Simulation summary

ordered Ba0.8Ca0.2O in I4/m, tetragonal
functional: rSCAN
formation energy: -2.8 eV atom⁻¹